| crystal | symmetry | system | functional | result |
|---|---|---|---|---|
| SnAs2S2Te2 | I-4m2 | - | PET-MAD-S 1.6 (machine-learned potential) | lowest zone-centre optic mode frequency (negative when imaginary) -239.7 1/cm |
| ordered Al0.25In0.5Ga0.25As | P-42m | uniaxially strained by -0.8% along [001] | PBEsol | lowest zone-centre optic mode frequency (negative when imaginary) 49.25 1/cm |
| B2PN | P-4m2 | - | GFN1-xTB (tight binding) | lowest zone-centre optic mode frequency (negative when imaginary) 387.7 1/cm |
| wurtzite cadmium telluride | - | - | PBE+D4 | lowest zone-centre optic mode frequency (negative when imaginary) 21.52 1/cm |
| FeSi-type ruthenium monosilicide | P213 | (001) plane strained biaxially by +1.5%, remaining dimensions unchanged | CHGNet 0.3.0 (machine-learned potential) | lowest zone-centre optic mode frequency (negative when imaginary) 58.00 1/cm |
| ordered Hg0.25Zn0.75S | Pm | - | PBEsol | lowest zone-centre optic mode frequency (negative when imaginary) 28.81 1/cm |
| CsInO2 | P63/mmc | at 16 GPa | PBEsol | lowest zone-centre optic mode frequency (negative when imaginary) 61.37 1/cm; average high-frequency dielectric constant 4.704; static refractive index n(0) averaged over directions 2.169; n_e − n_o -0.049 |
| ordered Si0.125Ge0.875 | Pmm2 | - | PBEsol | lowest zone-centre optic mode frequency (negative when imaginary) 71.27 1/cm |
| LiNa2CuSe2 | P-6m2 | +1% biaxial strain in the (0001) plane | PBEsol | lowest zone-centre optic mode frequency (negative when imaginary) 65.56 1/cm |
| AlB3N2P2 | Pmm2 | - | GFN1-xTB (tight binding) | lowest zone-centre optic mode frequency (negative when imaginary) -250.8 1/cm |
| Hf2GeO6 | Immm | - | r²SCAN | lowest zone-centre optic mode frequency (negative when imaginary) -302.2 1/cm |
| Ti2W3 | C2/m | - | PBE | lowest zone-centre optic mode frequency (negative when imaginary) 117.9 1/cm |